With r²SCAN+rVV10, we obtain for S migration in bulk Ir (remark: the same calculation in r2SCAN missed its lab check) a Q (formation + migration) of 2.93 eV.